DFT results

compound; space group; functional; result
La2ZnRuO6; R-3; r2SCAN; mean atomic volume 12.4 Å3/atom
monoclinic ordered Ba0.25Sr0.5Ca0.25Te; P2/m; r²SCAN+rVV10; "energy above the hull (EAH) 29 meV atom⁻¹; cohesive energy of the solid 4.29 eV atom⁻¹; ρ 4.79 g/cc; ΔHf (incl. SOC) -1.993 eV atom⁻¹"